Al1 Ga2 N1 P2 [#44], under an applied pressure of 4 GPa | r2SCAN | lattice constant a: 3.581 Å | lattice constant b: 3.632 Å | lattice constant c: 14.88 Å | density: 4.160 g/cm³ | mean distance to the nearest neighbour: 2.140 Å | shortest distance from P to its first shell of neighbours: 2.271 Å
Na2CdSnSTe3 [Cm] | PBEsol | shear modulus (Hill average): 4.97 GPa | Young's modulus (Hill average): 13.80 GPa | Poisson's ratio (Hill average): 0.389 | longitudinal speed of sound in a polycrystal: 2.466 km/s | transverse speed of sound in a polycrystal: 1.051 km/s | elastic Debye temperature: 111.5 K
MgZn2SSe2 [Cmc21] | HSE06 | highest zone-centre vibration of the computed cell: 336.9 cm⁻¹
Sc3InN4 [I4/mmm], at 3 GPa | PBEsol | volume: 11.3 Å³ per atom
potassium indium oxide KInO2 [#194] | MACE-MPA-0 (machine-learned potential) (remark: without LO-TO splitting) | highest zone-center phonon: 482 cm⁻¹
S1 Sr2 Te1 [#160] | PBEsol (remark: without LO-TO splitting) | highest zone-center phonon: 199 cm⁻¹
ruthenium nitride Ru2N [#194] | r2SCAN | density: 10.89 g/cm³ | mean distance to the nearest neighbour: 2.109 Å | lattice constant a: 2.743 Å | lattice constant c: 10.12 Å | mean distance from the Ru site to its 3 nearest neighbours: 2.109 Å
Hg1 Mn5 S2 Te4 [#156], lattice parameters set to Cd5HgS2Te4 values | r2SCAN | largest spin moment on one atom: 4.670 μB
lanthanum cadmium silicide LaCdSi [#194] | HSE06 | bulk modulus: 71 GPa
Na1 Rb5 S2 Te1 [#123] | PBEsol | shear modulus (Hill average): 4.49 GPa | Young's modulus (Hill average): 12.08 GPa | elastic constant C11: 25.21 GPa | elastic constant C12: 3.11 GPa | elastic constant C13: 7.88 GPa | elastic constant C33: 29.83 GPa
alpha-N [#205], under an applied pressure of 4.5 GPa | SevenNet-0+D3(BJ) (machine-learned potential) (remark: doubtful: the result may have an error that comes from the set-up or the analysis) | lowest optical phonon at the zone centre (negative if imaginary): 91.97 cm⁻¹
Mo1 O4 S4 W3 [#6], under uniaxial strain of -1% in the [100] direction | optB88-vdW | calculated band gap: 0.76 eV
Ge1 O4 Sn1 [#65] | HSEsol | calculated smallest direct gap: 3.232 eV
cesium strontium antimonide CsSrSb [#129] | PBEsol | lowest optical phonon at the zone centre (negative if imaginary): 32.49 cm⁻¹ | mean electronic relative permittivity: 6.377 | mean lattice thermal conductivity at 300 K: 0.812 W/(m K) | lattice thermal conductivity across the c axis at 300 K: 0.946 W/(m K) | lattice thermal conductivity along the c axis at 300 K: 0.544 W/(m K) | mean lattice thermal conductivity at 300 K with a single isotope of each element: 0.814 W/(m K)
L21 TiNi2In | r2SCAN | volume: 14.0 Å³ per atom
cesium sodium magnesium arsenide CsNaMg2As2 [#99] | PBEsol (remark: without LO-TO splitting) | highest zone-center phonon: 296 cm⁻¹